[PBEsol] low-cristobalite SiO2(101) (single-silanol coverage: 4.9 nm⁻²), band of the symmetric Ga-O stretch of OH bonded to Ga (mixed with the Ga-O stretch of O bonded to Ga and Si; one mode per cell) at the reacting site before the step Ga-O-H* + HfCl4 → Ga-O-HfCl3* + HCl (earlier: GaMe3 binds at O-H and loses Me as CH4, then H2O replaces the grafted group's Me with OH, releasing CH4 (twice)), cell covering 1.6 square nanometres (remark: not checked against measurements; another conformer than in r2SCAN+rVV10; less sure, as it couples to atoms that were held): infrared intensity (per cell, field normal to the surface) = 14 km/mol